When Br/Pt(111) with 3.7 Br atoms nm⁻² adsorbed on the originally clean surface (lateral cell area of 0.80 nm²) is calculated with r2SCAN+rVV10 (remark: from a provisional projection; r2SCAN+rVV10's magnetism here may be an artefact), the avg. Br-Pt ICOHP (fcc hollow, added Br bonded to 3 Pt) is -1.51 eV and the Br–Pt bond order ⟨ICOBI⟩ for added Br with 3-fold Pt coordination in an fcc hollow is 0.24.